Computed values

Within DD-r²SCANH, Cl2 H8 Mn1 N4 in C2/m, #12 is found to have a calculated largest E_g near the Fermi energy of 6.981 eV, a calculated E_LUMO − E_HOMO of 6.981 eV and a largest single-site spin moment (m_max) of 4.626 μB.
Ni2 O8 Sr1 V2 in R-3, #148 was studied in r²SCANh, where its calculated largest E_g near the Fermi energy equals 3.695 eV, its calculated E_LUMO − E_HOMO equals 3.695 eV and its largest single-site spin moment (m_max) equals 1.700 μB.